Calculations on Sc8C4Sb2AsP in Imm2 with r2SCAN meta-GGA yield an electronic DOS in a window of about ±0.4 eV centered on the Fermi energy of 0.232 states/eV per atom.